{"formula": "Y12Al7As", "sg": "No. 140", "xc": "r²SCAN", "states at the Fermi level per eV per atom of its element (Y 4d)": 0.58, "states at the Fermi level per eV per atom of its element (Al 3p)": 0.14, "states at the Fermi level per eV per atom of its element (As 4s)": 0.002, "states at the Fermi level per eV per atom of its element (As 4p)": 0.11}
{"formula": "NaLiSn2S4", "sg": "No. 42", "xc": "r²SCAN", "states at the Fermi level per eV per atom of its element (Sn 5s)": 0.15, "states at the Fermi level per eV per atom of its element (Sn 5p)": 0.11, "states at the Fermi level per eV per atom of its element (S 3p)": 0.12}
{"formula": "La2Al2Ge2C", "sg": "No. 12", "xc": "r²SCAN", "states at the Fermi level per eV per atom of its element (La 5d)": 0.12, "states at the Fermi level per eV per atom of its element (La 4f)": 0.022, "states at the Fermi level per eV per atom of its element (Al 3p)": 0.016, "states at the Fermi level per eV per atom of its element (Ge 4s)": 0.003, "states at the Fermi level per eV per atom of its element (Ge 4p)": 0.13, "states at the Fermi level per eV per atom of its element (C 2p)": 0.081}
{"formula": "Ta4C3", "sg": "C2/m", "xc": "r²SCAN", "states at the Fermi level per eV per atom of its element (Ta 5d)": 0.46, "states at the Fermi level per eV per atom of its element (C 2p)": 0.12}